Simulation summary

Compound & Case & Functional & Remark & Quadrupole coupling C_Q of ¹⁷O [MHz] \\
\hline
amorphous In-Ga-Zn-O (In:Ga:Zn = 3:1:1) & O atom (bonded to 3 In at 2.04 to 2.16 Å), defect-free, melt-quenched sample 3 & r2SCAN with semicore states & such values missed their lab check; a learned potential made the glass & 2.96 \\